Computed values

Compound	Symmetry	Method	Density of states within about 0.2 eV of the Fermi energy [states/eV per atom]
rhombohedral ordered Ga0.2In0.8As0.2Sb0.8	R3m	r2SCAN	0.059